DFT results

| Crystal | Case | Functional | Remark | Result |
|---|---|---|---|---|
| hydroxyl-covered (0001) face of alpha-Al2O3 bearing 15.3 bridged OH groups per square nanometre | surface O atom (bonded to H and 2 Al, and to Al of the adsorbate; donating 2 H bonds to O; 0.1 Å above the adsorbate-free surface's top heavy atom) beside intact adsorbed AlMe2Cl, coverage 0.73 × 10¹⁴ cm⁻² | r²SCAN+rVV10 | - | O–H bond length 0.99 angstrom; distance from O to its nearest bonded Al neighbour 1.91 angstrom; largest bond length d(O–Al) 2.14 angstrom; length of the O-Al bond to the adsorbed species 1.90 angstrom; min. donated HB length (H···O) 1.97 angstrom |
| gas-phase reaction Ti(C5Me5)(NMe2)3 → Ti(C5Me5)(NMe2)2 + NMe2 | - | r²SCAN-D4//PBE0-D3(BJ) | not checked against measurements | bond dissociation enthalpy at 298 K 262.8 kJ mol⁻¹ |
| isolated neutral Li–K diatomic system | pair energy minus the sum of the isolated-atom energies, lowest state found | scalar-relativistic ωB97M-V | not checked against measurements | interatomic potential at 2 Å 0.966 eV; interatomic potential at 2.2 Å 0.358 eV; interatomic potential at 2.4 Å -0.094 eV; interatomic potential at 2.6 Å -0.413 eV; interatomic potential at 2.8 Å -0.614 eV |
| otherwise clean Si(001)-2×1 | band of the bend of GeH bonded to three Si (2 modes per cell) at the reacting site before the step Cl* + H* → HCl(g) (at neighbouring atoms of two dimers in one row (Si-Cl and Ge-H)), 2.4 nm² cell | rev-vdW-DF2 | - | mean harmonic wavenumber weighted by IR intensity 538 cm⁻¹ |
| clean C54-TiSi2(001) | N atom (in C12H29N3Ta; bonded to C and Ta) of reacted Ta(NtBu)(NEt2)3 (split into C12H29N3Ta (on Si and Ti) and C4H10N (on Si and Ti)), coverage 0.64 × 10¹⁴ cm⁻² | r²SCAN on r²SCAN+rVV10 geometries | the thin slab distorts; the surface is metastable, as it has a lower form; other products may be lower | Q_Bader of N (ground state) -1.26 e; final-state partial charge on N from Bader analysis, including the charge of the core hole -1.17 e; adsorbate Bader electron gain in the core-hole state (overstates charge transfer) 0.75 |
| OH-terminated amorphous SiO2 (4.1 OH nm⁻²) | reaction Mo(CO)6 → Mo(CO)5* + CO at a full inhibitor layer of (dimethylamino)trimethylsilane (bound by SiMe3(NMe2) + H* → SiC3H9* + C2H7N; 2.8 per nm²), 1.45 nm² surface unit cell, gas-phase pressure of 10 Pa | transition-state theory on ωB97M-V//r²SCAN+rVV10 | not checked against measurements; one patch of a glass that a learned potential made; the slab has a lower form; with estimated vibrations | Arrhenius activation energy for reaction from the adsorbed state (250 °C) 1.91 eV; log10[k(250 °C)/s⁻¹] for the adsorbed precursor state reacting -6.3; log10(k_rev/s⁻¹) at 250 °C 5.6; log10 of the reactive sticking coefficient at 250 °C -18.1 |
| polar orthorhombic (Pca21) ZrO2 with Al on 3.12% of the cation sites and F on 1.56% of the anion sites | stress-free, one quasi-random Zr31AlO63F cell | r²SCAN | not checked against measurements | Hill bulk modulus, BH 197 GPa; modulus of rigidity (Hill average) 101 GPa |
| the gas-phase dissociative ionization e⁻ + BuPO3H2 → CH3CHCH2CH2P(O)(OH)2 + H⁺ + 2 e⁻ | parent molecule: butylphosphonic acid | B2GP-PLYP-D3(BJ)//ωB97X-D3(BJ) | not checked against measurements | reaction threshold energy from thermochemistry at 0 K 17.68 eV |
| Cl dopant at the O site of amorphous In-Zn-O with cation ratio In:Zn = 5:1 | charge -1, as a chloride ion, with two electrons trapped near it, with Cl bonded to In at 2.55 Å, In at 2.57 Å, In at 2.92 Å | r²SCAN | a learned potential made the glass; in a larger cell the conduction band may take its electrons | highest harmonic LVM wavenumber of the defect in a rigid host 284 cm⁻¹; Bader charge on that Cl atom -0.68 e |
| complex of Ga(CH3)2Cl with SiH2ClCH3 formed when Ga(CH3)3 and SiH2Cl2 exchange ligands in the gas phase | multiplicity: singlet | ωB97X-D3(BJ) | - | Si–C separation for the bond created by the reaction 1.85 angstrom; MBO of the Si–C bond that forms in the reaction 1.15 |
| reaction Rh(chd)* + O* → Rh* + cyclo[CH(O)CH2CH2CHCHCH]* on Rh(111) | chd: 1,3-cyclohexadiene | harmonic transition-state theory on optB88-vdW//rev-vdW-DF2 | the same calculation in rev-vdW-DF2 missed its lab check on barriers; the saddle is only one stage's, and another may be higher; DFT didn't follow the whole path | base-10 logarithm of the per-site forward rate constant in s⁻¹ at 200 °C and unit coverages -5.6; base-10 logarithm of the per-site forward rate constant in s⁻¹ at 300 °C and unit coverages -2.6; base-10 logarithm of the per-site forward rate constant in s⁻¹ at 400 °C and unit coverages -0.5; log10 of the site-normalized backward rate constant in s⁻¹ at unit coverages, 300 °C 4.3 |
| clean copper (111) surface | bis(ethylcyclopentadienyl)ruthenium adsorbed on a full inhibitor layer of benzotriazole (bound by benzotriazole → C6H4N3* + ½ H2; 4.7 per nm²), 1.48 nm² supercell | rev-vdW-DF2//r²SCAN+rVV10 | not checked against measurements | adsorption energy for molecular (undissociated) adsorption, negative if favourable -0.53 eV |